Relaxed structures from a DFT study of interstitial Fe at the 30° Shockley partial in Ge (Fd-3m)

They can include metastable forms and reference structures, such as a clean host or a free molecule. Learned potentials proposed many of the starting structures, and made any amorphous part.

The defect in the dipole's cell (FeGe576, net moment 3.3 μB), relaxed in r2SCAN:
577
Lattice="21.4749 -19.7064 0.976 20.3655 19.7064 -0.8394 0 0 16.0607" pbc="T T T"
Ge 12.512 9.422 -0.337
Ge 28.77 10.25 -0.281
Ge 17.222 6.142 -0.164
Ge 26.496 6.957 -0.188
Ge 19.523 9.415 -0.153
Ge 26.471 9.408 -0.201
Ge 14.852 10.232 -0.218
Ge 14.877 12.701 -0.195
Ge 21.944 2.858 -0.05
Ge 17.278 3.683 -0.093
Ge 24.249 3.681 -0.075
Ge 24.189 6.136 -0.136
Ge 19.544 6.955 -0.135
Ge 21.843 10.231 -0.149
Ge 21.85 12.691 -0.12
Ge 17.216 13.514 -0.129
Ge 24.166 13.512 -0.148
Ge 24.204 15.97 -0.081
Ge 17.276 15.977 -0.048
Ge 19.616 16.806 -0.027
Ge 19.745 -0.417 0.088
Ge 15.196 0.403 0.074
Ge 22.045 0.402 0.069
Ge 12.932 -0.431 0.153
Ge 12.968 -2.902 0.285
Ge 26.894 -2.853 0.277
Ge 29.332 -6.945 0.426
Ge 32.208 0.632 0.374
Ge 10.746 -6.304 0.457
Ge 31.665 -6.085 0.527
Ge 10.739 -3.897 0.456
Ge 31.679 -3.588 0.473
Ge 8.408 -7.024 0.581
Ge 6.14 -2.894 0.697
Ge 34.079 -2.882 0.832
Ge 6.203 -0.409 0.871
Ge 3.947 0.429 0.971
Ge 41.279 -0.427 1.12
Ge 34.355 -0.454 1.208
Ge 38.986 0.408 1.18
Ge 4.231 2.887 1.201
Ge 6.6 3.688 1.278
Ge 6.647 6.155 1.367
Ge 34.559 3.777 1.47
Ge 34.585 6.211 1.531
Ge 8.995 6.941 1.579
Ge 11.344 10.271 1.641
Ge 32.291 2.913 1.686
Ge 13.71 6.135 1.746
Ge 29.956 7.009 1.679
Ge 29.94 9.447 1.699
Ge 9.598 -0.654 1.79
Ge 11.433 2.81 1.752
Ge 13.753 3.669 1.831
Ge 27.668 6.143 1.806
Ge 16.039 6.955 1.827
Ge 16.027 9.42 1.804
Ge 25.313 10.224 1.816
Ge 25.312 12.675 1.84
Ge 18.458 2.86 1.939
Ge 25.427 2.863 1.933
Ge 20.771 3.677 1.945
Ge 27.727 3.686 1.863
Ge 20.712 6.134 1.882
Ge 23.026 6.951 1.871
Ge 23.001 9.407 1.855
Ge 18.356 10.234 1.851
Ge 18.372 12.696 1.882
Ge 20.698 13.515 1.896
Ge 25.543 0.405 2.035
Ge 20.751 15.975 1.972
Ge 23.074 16.805 1.95
Ge 16.285 -0.422 2.134
Ge 23.245 -0.418 2.071
Ge 30.345 -0.328 2.103
Ge 11.746 0.383 2.133
Ge 18.585 0.405 2.093
Ge 18.756 -16.823 2.192
Ge 21.08 -15.991 2.17
Ge 21.136 -13.53 2.248
Ge 21.071 -3.691 2.211
Ge 16.421 -2.878 2.225
Ge 23.384 -2.873 2.217
Ge 16.526 -12.687 2.299
Ge 23.463 -12.709 2.263
Ge 16.527 -10.237 2.33
Ge 23.483 -10.245 2.296
Ge 18.838 -9.42 2.291
Ge 25.813 -9.427 2.344
Ge 18.814 -6.965 2.279
Ge 25.808 -6.96 2.324
Ge 14.172 -6.168 2.345
Ge 21.128 -6.148 2.269
Ge 14.128 -3.713 2.29
Ge 28.112 -3.656 2.322
Ge 28.138 -6.128 2.405
Ge 9.58 -3.011 2.429
Ge 30.441 -2.788 2.414
Ge 30.491 -10.279 2.511
Ge 11.894 -9.465 2.454
Ge 11.88 -7.025 2.477
Ge 32.835 -6.949 2.575
Ge 7.253 -6.218 2.607
Ge 7.275 -3.779 2.65
Fe 32.587 0.592 2.675
Ge 35.186 -6.172 2.78
Ge 7.577 0.376 2.796
Ge 35.231 -3.707 2.862
Ge 37.589 -2.895 2.938
Ge 2.833 -0.429 2.971
Ge 0.55 0.415 3.034
Ge 37.79 -0.426 3.162
Ge 35.493 0.424 3.29
Ge 7.799 2.824 3.268
Ge 35.667 2.905 3.444
Ge 10.174 6.081 3.623
Ge 33.424 6.997 3.563
Ge 10.171 3.584 3.684
Ge 31.126 3.805 3.697
Ge 31.101 6.23 3.674
Ge 12.509 6.938 3.725
Ge 12.512 9.423 3.679
Ge 28.786 10.238 3.732
Ge 26.507 6.96 3.821
Ge 26.477 9.413 3.812
Ge 14.85 10.237 3.8
Ge 14.87 12.709 3.826
Ge 14.948 2.852 3.883
Ge 28.874 2.873 3.88
Ge 17.271 3.676 3.924
Ge 24.258 3.679 3.935
Ge 17.216 6.136 3.852
Ge 24.199 6.136 3.876
Ge 19.539 6.952 3.88
Ge 19.523 9.413 3.861
Ge 21.843 10.232 3.864
Ge 21.858 12.692 3.892
Ge 17.208 13.52 3.888
Ge 24.176 13.512 3.863
Ge 24.225 15.972 3.928
Ge 28.966 0.409 4.021
Ge 21.952 2.859 3.962
Ge 17.262 15.984 3.971
Ge 19.6 16.807 3.991
Ge 19.789 -0.417 4.092
Ge 26.68 -0.41 4.072
Ge 15.072 0.399 4.121
Ge 22.086 0.403 4.072
Ge 22.217 -16.819 4.17
Ge 17.619 -15.989 4.224
Ge 24.556 -15.987 4.192
Ge 17.593 -3.699 4.233
Ge 24.567 -3.694 4.247
Ge 19.897 -2.873 4.206
Ge 12.765 -0.457 4.23
Ge 17.663 -13.528 4.292
Ge 24.618 -13.526 4.274
Ge 19.979 -12.706 4.264
Ge 26.958 -12.714 4.34
Ge 19.992 -10.246 4.296
Ge 15.364 -9.43 4.348
Ge 22.313 -9.428 4.3
Ge 15.343 -6.978 4.34
Ge 22.296 -6.968 4.286
Ge 17.649 -6.154 4.288
Ge 24.618 -6.153 4.315
Ge 12.97 -2.905 4.306
Ge 26.884 -2.861 4.286
Ge 13.064 -10.276 4.429
Ge 26.986 -10.244 4.366
Ge 29.333 -6.946 4.441
Ge 29.324 -9.43 4.489
Ge 10.699 -6.176 4.481
Ge 31.671 -6.092 4.547
Ge 10.682 -3.713 4.487
Ge 31.68 -3.6 4.484
Ge 8.404 -7.021 4.597
Ge 6.184 -2.925 4.701
Ge 6.4 -0.459 4.817
Ge 34.065 -2.855 4.868
Ge 4.099 0.407 4.934
Ge 41.206 -0.425 5.15
Ge 32.199 0.612 5.079
Ge 38.911 0.414 5.219
Ge 4.254 2.877 5.203
Ge 34.361 -0.422 5.316
Ge 6.614 3.68 5.273
Ge 6.656 6.15 5.371
Ge 34.564 3.764 5.49
Ge 34.58 6.202 5.552
Ge 9.001 6.94 5.589
Ge 32.274 2.964 5.666
Ge 29.961 6.996 5.72
Ge 29.944 9.437 5.726
Ge 11.345 10.27 5.658
Ge 11.402 2.792 5.781
Ge 13.699 6.123 5.765
Ge 27.663 6.151 5.827
Ge 16.032 6.947 5.842
Ge 16.025 9.413 5.816
Ge 25.312 10.22 5.829
Ge 18.462 2.86 5.949
Ge 13.736 3.651 5.851
Ge 27.711 3.697 5.879
Ge 20.714 6.135 5.893
Ge 23.027 6.951 5.881
Ge 23 9.406 5.867
Ge 18.355 10.23 5.863
Ge 18.376 12.694 5.889
Ge 25.307 12.67 5.859
Ge 20.703 13.515 5.905
Ge 30.207 -0.382 6.039
Ge 25.417 2.863 5.954
Ge 20.774 3.678 5.955
Ge 20.76 15.975 5.976
Ge 23.084 16.807 5.954
Ge 16.32 -0.424 6.1
Ge 23.234 -0.419 6.107
Ge 18.609 0.405 6.075
Ge 25.53 0.405 6.077
Ge 18.744 -16.82 6.217
Ge 21.07 -15.988 6.191
Ge 21.067 -3.692 6.228
Ge 16.425 -2.88 6.231
Ge 23.38 -2.875 6.233
Ge 21.129 -13.528 6.265
Ge 16.522 -12.692 6.315
Ge 23.456 -12.705 6.281
Ge 16.523 -10.241 6.346
Ge 23.479 -10.243 6.312
Ge 18.835 -9.423 6.309
Ge 18.811 -6.967 6.299
Ge 25.803 -6.964 6.34
Ge 21.125 -6.15 6.287
Ge 14.133 -3.717 6.31
Ge 28.096 -3.671 6.335
Ge 11.575 0.356 6.254
Ge 11.895 -9.47 6.439
Ge 25.81 -9.429 6.361
Ge 11.884 -7.032 6.439
Ge 14.177 -6.172 6.352
Ge 28.132 -6.14 6.419
Ge 30.426 -2.816 6.418
Ge 30.493 -10.279 6.525
Ge 32.837 -6.95 6.594
Ge 7.246 -6.223 6.627
Ge 9.549 -3.001 6.577
Ge 7.254 -3.787 6.698
Ge 35.182 -6.157 6.804
Ge 35.221 -3.684 6.893
Ge 2.891 -0.424 6.921
Ge 7.397 0.415 6.916
Ge 37.585 -2.888 6.967
Ge 0.599 0.415 6.993
Ge 37.764 -0.421 7.237
Ge 9.531 -0.648 7.251
Ge 7.765 2.847 7.3
Ge 35.469 0.437 7.365
Ge 35.656 2.906 7.477
Ge 10.165 6.086 7.642
Ge 33.424 7.009 7.583
Ge 10.153 3.592 7.705
Ge 31.147 3.729 7.718
Ge 31.122 6.18 7.709
Ge 12.504 6.937 7.742
Ge 12.513 9.421 7.693
Ge 28.773 10.245 7.74
Ge 26.495 6.959 7.838
Ge 26.471 9.409 7.828
Ge 14.853 10.232 7.811
Ge 14.879 12.703 7.833
Ge 14.963 2.851 7.895
Ge 28.865 2.891 7.892
Ge 17.279 3.681 7.935
Ge 17.224 6.139 7.864
Ge 24.189 6.136 7.892
Ge 19.545 6.954 7.892
Ge 19.525 9.414 7.874
Ge 21.844 10.231 7.878
Ge 21.852 12.69 7.906
Ge 17.219 13.513 7.899
Ge 24.167 13.511 7.879
Ge 24.207 15.969 7.946
Ge 29.019 0.438 8.012
Ge 21.942 2.858 7.978
Ge 24.246 3.681 7.951
Ge 17.282 15.975 7.977
Ge 19.622 16.805 8.001
Ge 19.746 -0.419 8.115
Ge 26.728 -0.412 8.088
Ge 15.196 0.402 8.103
Ge 22.046 0.401 8.092
Ge 22.23 -16.819 8.176
Ge 17.61 -15.986 8.247
Ge 24.569 -15.991 8.194
Ge 17.586 -3.695 8.249
Ge 19.889 -2.874 8.222
Ge 12.932 -0.432 8.183
Ge 17.659 -13.527 8.311
Ge 24.624 -13.529 8.281
Ge 19.977 -12.706 8.282
Ge 26.964 -12.723 8.349
Ge 19.993 -10.247 8.312
Ge 22.313 -9.427 8.317
Ge 22.297 -6.967 8.302
Ge 17.639 -6.152 8.305
Ge 24.62 -6.151 8.33
Ge 24.566 -3.691 8.263
Ge 12.969 -2.903 8.315
Ge 26.886 -2.865 8.304
Ge 26.987 -10.251 8.379
Ge 13.047 -10.25 8.447
Ge 15.358 -9.432 8.365
Ge 15.333 -6.98 8.358
Ge 29.324 -9.433 8.503
Ge 29.327 -6.949 8.458
Ge 10.746 -6.306 8.486
Ge 10.739 -3.898 8.485
Ge 31.664 -3.6 8.506
Ge 8.409 -7.028 8.606
Ge 31.664 -6.094 8.562
Ge 6.141 -2.893 8.723
Ge 34.037 -2.831 8.9
Ge 6.206 -0.408 8.893
Ge 3.952 0.43 8.99
Ge 41.305 -0.429 9.138
Ge 39.023 0.413 9.198
Ge 4.233 2.887 9.229
Ge 6.601 3.688 9.307
Ge 34.256 -0.381 9.366
Ge 6.647 6.155 9.397
Ge 34.559 3.763 9.526
Ge 34.58 6.202 9.57
Ge 8.996 6.941 9.61
Ge 29.947 7.024 9.709
Ge 29.936 9.459 9.728
Ge 11.347 10.268 9.672
Ge 9.597 -0.653 9.818
Ge 11.433 2.809 9.781
Ge 32.252 3.002 9.756
Ge 13.71 6.134 9.776
Ge 27.66 6.155 9.84
Ge 16.03 9.414 9.829
Ge 25.312 10.225 9.845
Ge 13.753 3.668 9.861
Ge 27.706 3.701 9.902
Ge 20.712 6.135 9.911
Ge 16.041 6.951 9.854
Ge 23.025 6.952 9.9
Ge 23.001 9.408 9.884
Ge 18.359 10.23 9.878
Ge 18.378 12.692 9.907
Ge 25.311 12.676 9.869
Ge 20.703 13.513 9.924
Ge 18.458 2.86 9.969
Ge 25.413 2.867 9.964
Ge 20.771 3.677 9.974
Ge 20.76 15.972 9.998
Ge 23.081 16.804 9.978
Ge 23.232 -0.419 10.101
Ge 30.09 -0.388 10.075
Ge 18.586 0.404 10.122
Ge 25.523 0.409 10.066
Ge 18.766 -16.82 10.223
Ge 21.086 -15.988 10.199
Ge 21.066 -3.692 10.241
Ge 23.378 -2.874 10.248
Ge 16.286 -0.421 10.163
Ge 11.745 0.382 10.162
Ge 21.138 -13.528 10.278
Ge 16.521 -12.691 10.335
Ge 23.464 -12.709 10.293
Ge 23.481 -10.247 10.327
Ge 18.835 -9.423 10.323
Ge 18.812 -6.967 10.31
Ge 21.125 -6.15 10.3
Ge 14.128 -3.712 10.32
Ge 16.421 -2.878 10.255
Ge 16.523 -10.24 10.362
Ge 25.81 -9.432 10.375
Ge 25.799 -6.967 10.356
Ge 14.172 -6.167 10.375
Ge 28.128 -6.144 10.438
Ge 28.084 -3.678 10.356
Ge 30.406 -2.817 10.439
Ge 32.247 0.649 10.401
Ge 30.492 -10.279 10.542
Ge 11.893 -9.462 10.486
Ge 11.88 -7.023 10.508
Ge 9.58 -3.01 10.458
Ge 32.842 -6.952 10.604
Ge 7.252 -6.216 10.632
Ge 7.274 -3.777 10.677
Ge 35.192 -6.167 10.805
Ge 7.573 0.375 10.825
Ge 35.237 -3.698 10.888
Ge 37.609 -2.899 10.967
Ge 2.854 -0.43 10.993
Ge 0.58 0.415 11.05
Ge 37.892 -0.44 11.188
Ge 35.628 0.391 11.293
Ge 7.799 2.823 11.298
Ge 35.694 2.877 11.478
Ge 33.426 7.005 11.599
Ge 10.17 3.583 11.714
Ge 31.1 3.881 11.731
Ge 10.174 6.079 11.654
Ge 31.086 6.289 11.721
Ge 12.514 9.42 11.709
Ge 12.509 6.936 11.755
Ge 26.474 9.418 11.844
Ge 14.854 10.227 11.823
Ge 28.78 10.251 11.76
Ge 14.879 12.695 11.844
Ge 14.948 2.852 11.914
Ge 28.867 2.886 11.904
Ge 17.217 6.136 11.882
Ge 24.195 6.139 11.908
Ge 19.54 6.952 11.91
Ge 26.501 6.966 11.856
Ge 19.524 9.413 11.891
Ge 21.844 10.232 11.895
Ge 21.859 12.692 11.923
Ge 17.217 13.508 11.915
Ge 24.177 13.513 11.894
Ge 28.896 0.414 12.045
Ge 21.949 2.861 11.994
Ge 17.271 3.676 11.954
Ge 24.253 3.682 11.971
Ge 17.278 15.969 11.995
Ge 24.226 15.973 11.96
Ge 19.613 16.803 12.017
Ge 19.786 -0.416 12.124
Ge 26.63 -0.412 12.116
Ge 22.081 0.405 12.105
Ge 22.225 -16.818 12.198
Ge 24.562 -15.986 12.221
Ge 19.896 -2.872 12.238
Ge 15.073 0.4 12.151
Ge 17.631 -15.986 12.253
Ge 17.668 -13.527 12.323
Ge 24.622 -13.524 12.304
Ge 19.984 -12.705 12.294
Ge 19.993 -10.245 12.327
Ge 22.313 -9.428 12.331
Ge 22.294 -6.968 12.317
Ge 17.65 -6.152 12.319
Ge 24.615 -6.154 12.347
Ge 17.593 -3.697 12.264
Ge 24.56 -3.695 12.28
Ge 12.97 -2.903 12.337
Ge 26.874 -2.861 12.323
Ge 12.765 -0.456 12.26
Ge 26.96 -12.713 12.37
Ge 26.987 -10.243 12.397
Ge 15.365 -9.425 12.379
Ge 15.344 -6.974 12.371
Ge 13.066 -10.269 12.461
Ge 29.326 -9.429 12.52
Ge 29.334 -6.945 12.473
Ge 10.697 -6.171 12.511
Ge 10.681 -3.709 12.517
Ge 31.686 -3.597 12.513
Ge 8.4 -7.012 12.626
Ge 31.674 -6.092 12.571
Ge 6.185 -2.926 12.732
Ge 6.401 -0.459 12.85
Ge 34.081 -2.858 12.896
Ge 4.099 0.407 12.969
Ge 32.296 0.635 12.976
Ge 41.266 -0.432 13.172
Ge 38.995 0.412 13.23
Ge 4.255 2.876 13.235
Ge 34.452 -0.423 13.284
Ge 6.615 3.679 13.304
Ge 6.656 6.15 13.402
Ge 34.582 3.761 13.509
Ge 34.589 6.202 13.581
Ge 9.001 6.94 13.62
Ge 32.278 2.996 13.651
Ge 11.346 10.271 13.686
Ge 11.402 2.792 13.812
Ge 13.699 6.123 13.796
Ge 29.943 7.035 13.756
Ge 16.025 9.412 13.847
Ge 29.935 9.466 13.758
Ge 13.736 3.651 13.882
Ge 27.717 3.696 13.918
Ge 20.713 6.136 13.925
Ge 27.66 6.152 13.859
Ge 16.032 6.946 13.873
Ge 23.026 6.952 13.914
Ge 22.999 9.407 13.9
Ge 18.356 10.228 13.895
Ge 25.31 10.222 13.863
Ge 18.377 12.691 13.924
Ge 25.306 12.672 13.892
Ge 20.703 13.514 13.938
Ge 30.236 -0.352 13.991
Ge 18.462 2.861 13.982
Ge 25.419 2.866 13.988
Ge 20.773 3.679 13.989
Ge 20.76 15.974 14.011
Ge 23.085 16.807 13.987
Ge 16.32 -0.422 14.131
Ge 23.224 -0.418 14.144
Ge 18.609 0.406 14.108
Ge 25.516 0.409 14.126
Ge 18.761 -16.82 14.241
Ge 21.082 -15.985 14.22
Ge 21.136 -13.525 14.295
Ge 16.527 -12.688 14.344
Ge 23.461 -12.702 14.311
Ge 23.483 -10.239 14.343
Ge 18.837 -9.421 14.339
Ge 18.812 -6.966 14.33
Ge 21.125 -6.149 14.318
Ge 14.133 -3.714 14.341
Ge 21.067 -3.691 14.26
Ge 16.425 -2.879 14.262
Ge 23.379 -2.873 14.268
Ge 11.574 0.356 14.285
Ge 16.526 -10.237 14.376
Ge 25.814 -9.423 14.392
Ge 25.809 -6.956 14.37
Ge 14.177 -6.168 14.383
Ge 28.14 -6.126 14.449
Ge 28.106 -3.652 14.367
Ge 30.441 -2.793 14.44
Ge 11.894 -9.462 14.47
Ge 11.884 -7.026 14.469
Ge 30.494 -10.28 14.556
Ge 32.838 -6.949 14.622
Ge 9.548 -3 14.609
Ge 7.244 -6.221 14.661
Ge 7.252 -3.785 14.731
Ge 35.194 -6.184 14.817
Ge 35.247 -3.724 14.899
Ge 37.603 -2.901 14.983
Ge 2.893 -0.424 14.963
Ge 0.602 0.414 15.039
Ge 7.393 0.414 14.951
Ge 37.84 -0.436 15.21
Ge 9.529 -0.648 15.284
Ge 35.57 0.412 15.335
Ge 7.764 2.847 15.332
Ge 35.664 2.891 15.498
Ge 33.428 7.019 15.606
Ge 10.152 3.591 15.736
Ge 31.167 3.756 15.743
Ge 10.165 6.085 15.673
Ge 31.122 6.203 15.717
Ge 12.504 6.938 15.772
Ge 14.962 2.852 15.926
Ge 28.895 2.869 15.913
Ge 26.756 -0.399 16.116
Ge 29.086 0.411 16.073
Ge 22.232 -16.819 16.209
Ge 24.57 -15.991 16.226
Ge 17.615 -15.988 16.269
Ge 17.663 -13.527 16.338
Ge 24.625 -13.528 16.313
Ge 19.981 -12.706 16.311
Ge 19.996 -10.245 16.342
Ge 22.315 -9.426 16.347
Ge 22.301 -6.965 16.332
Ge 17.641 -6.149 16.335
Ge 17.587 -3.693 16.28
Ge 24.575 -3.687 16.293
Ge 19.89 -2.873 16.254
Ge 26.965 -12.722 16.38
Ge 26.988 -10.249 16.41
Ge 15.362 -9.427 16.394
Ge 15.335 -6.976 16.388
Ge 24.624 -6.147 16.361
Ge 13.051 -10.243 16.473
Ge 29.325 -9.43 16.533
